Calculated properties

rhombohedral SrVF6 (R-3m, No. 166), +2% biaxial strain in (11-20), no Poisson relaxation by DFT-HSE06 → mean distance to the nearest neighbour 1.943 Å, shortest distance from F to its first shell of neighbours 1.807 Å, longest distance from F to its first shell of neighbours 1.855 Å
AgMgSn (I4mm), on the lattice of AgInSn by DFT-r2SCAN → mean distance to the nearest neighbour 3.032 Å, mean distance from the Mg site to its 12 nearest neighbours 3.177 Å
Y2Au2S3O (Pm) by DFT-PBEsol (remark: doubtful) → mean distance to the nearest neighbour 2.221 Å, mean distance from O to its nearest neighbour 2.082 Å, mean distance from S to its nearest neighbour 2.276 Å
SnS2 (Fd-3m), +3.6% shear strain between [001] and [110] by DFT-r2SCAN → mean distance to the nearest neighbour 2.572 Å, shortest distance from Sn to its first shell of neighbours 2.563 Å, longest distance from Sn to its first shell of neighbours 2.594 Å